1. bare α-Al2O3 (0001) substrate, O atom (in C2H7OSi; bonded to H and Si, and to Al of the surface) of reacted SiMe3(OH) (split into C2H7OSi (on Al and O) and CH3 (on Al)), adsorbed at a surface density of 0.73 × 10¹⁴ per cm²: r2SCAN on r2SCAN+rVV10 geometries (remark: other products may be lower) Bader charge of O (ground state) -1.49 e, Bader charge of O (with the core hole, counting its charge) -0.90 e, adsorbate's gain of Bader electrons with the core hole (which overstates the charge transfer) 0.14
2. amorphous SiCN:H dielectric whose H atomic fraction is 39% (represented by Si36N22C28H54), reaction Si-C + HCl → Si-Cl + H-C of one molecule with one Si-C bond, one bond chosen for a low TS, 1.92 Å long, coordination 2 N + 2 C at the attacked Si and 1 H + 3 Si at the leaving C, angles to the bond at that C 93°, 102°, 146°: PBE0-D3(BJ) on r2SCAN+rVV10 geometries (remark: the glass is a bond-switching model; the highest of 2 saddles) calculated gap of the cell at Γ (at the transition state) 4.60 eV
3. tetragonal (P42/nmc) phase of Hf0.5Zr0.5O2 doped with Ca on 6.25% of cation sites, with 3.12% of the O sites vacant for charge compensation, in-plane lattice fixed to the polar phase's (001) plane at -2% biaxial strain, most stable orientation of this phase, one Hf15Zr15Ca2O62 special quasirandom structure: r2SCAN+rVV10 (remark: the tetragonal cell is distorted, and is tetragonal only on average) effective coordination number of O 3.5, mean bond length of O 2.140 Å
4. NiSi2 in Fm-3m: PBEsol + defect scattering theory (remark: not checked against measurements; this defect holds the excess only above a site fraction of about 7e-06 at 400 °C; the real crystal may never be dilute in its defects) residual resistivity per at.% of excess Ni (dilute limit, with Ni on Si's site as the compensating defect) 12.0 μΩ cm
5. hydroxylated monoclinic ZrO2(-111), with 4.5 bridging OH per nm², recoil ejection of OH from the surface, kick along the outward normal to the group OH as a whole, which has 2 O-Zr bonds to the surface and whose O lies 0.39 Å below the highest atom, 1.33 nm² cell at 0 K: r²SCAN mean length of its O-Zr bonds to the surface (before the kick) 2.27 Å, O-H bond length within the group (before the kick) 0.97 Å, total Bader charge of the group (before the kick) -0.70 e, Bader charge of the kicked O (before the kick) -1.30 e, mean Bader charge of the Zr bonded to it (before the kick) 2.67 e
6. the reaction HCOOH* → HCO* + OH* on Ni(111): optB88-vdW//rev-vdW-DF2 (remark: not checked against measurements) reaction energy (each species adsorbed separately) -0.19 eV
7. methyl-terminated amorphous SiO2 with residual OH (2.8 Si-CH3 and 1.4 OH per nm²), a model of SiOCH, reaction OH* + nPrCOOH → C4H7O2* + H2O (nPrCOOH = butanoic acid), 1.45 nm² supercell, gas pressure 10 Pa: transition-state theory on rev-vdW-DF2//r2SCAN+rVV10 (remark: not checked against measurements; one patch of a glass that a learned potential made; the slab may have a lower form) Arrhenius activation energy of desorption of the gaseous product (250 °C) 0.25 eV, log10 of the rate constant of desorption of the gaseous product in s⁻¹ (250 °C) 12.3
8. H-Ge(111) surface with each top Ge atom singly terminated, etch step (*Ge)3GeH + HF(g) + NH3(g) → (*Ge)3GeF + H2(g) + NH3(g) (HF replacing H, with NH3 as the proton's relay), lateral cell size: 1.25 nm²: r2SCAN+rVV10 lower bound on the transition state's imaginary frequency 612 cm-1